First-principles data

With r2SCAN meta-GGA, we obtain for CaCo(BO₃)₂ (No. 148) a rigidity modulus of 69 GPa and a tensile modulus of 178 GPa.
With r2SCAN meta-GGA, we obtain for Ti₁₂Pt₂Au₄C₉ (No. 166) a rigidity modulus of 94 GPa and a tensile modulus of 244 GPa.
Calculations on Bi₃Ni₂CoO₈ (No. 26) with r2SCAN+U yield a rigidity modulus of 41 GPa and a tensile modulus of 107 GPa.
Calculations on ThHfO4 (P2/c) with r2SCAN+rVV10 yield a rigidity modulus of 80 GPa and a tensile modulus of 209 GPa.